We ran r2SCAN-D4/SMD//B3LYP-D4 on the aqueous cleavage of the Ti-O bond of Ti(OH)3-OTi(OH)3 (a cluster model of TiO2) by H2O2 (keeping its O-O bond) (3 further explicit waters, etchant at 1 mol/L, a path on which the metal first binds the new group) (remark: this method missed its lab check; the metal has fewer neighbors than in many solids, so may react far more easily than its film; the metal may hold too few waters; ωB97M-V's barriers on metals are below measured ones; forms with a further bridge, which can be much lower, were left out) and found that its Gibbs free energy barrier at 25 °C (largest rise from the reactants or any preceding minimum) is 47.5 kJ/mol and its log₁₀(k_TST/s⁻¹) per bond (25 °C, [etchant] = 1 M) is 4.5.
When the etch step (*N)3Si(NH2) + HF(g) → (*N)2SiF(NH2) + *NH (HF breaking the Si-N back bond) on a-Si3N4 (NH2 areal density = 4.3 nm⁻², NH areal density = 4.3 nm⁻²) (at the Si that starts bonded to N at 1.72, N at 1.75, N at 1.77 and N at 1.77 Å, whose 1.77 Å bond breaks, 1.16 nm² cell) is calculated with r2SCAN+rVV10 (remark: one patch of a glass that a learned potential made; one site of one small amorphous model; the saddle covers only a later part of the step; the surface is metastable, as it has a lower form), the Si-F distance at the transition state (a bond that the reaction forms) is 2.36 Å, the N-H distance at the transition state (a bond that the reaction forms) is 1.05 Å, the scissile F–H bond length in the transition structure is 1.71 Å and the scissile Si–N bond length in the transition structure is 1.90 Å.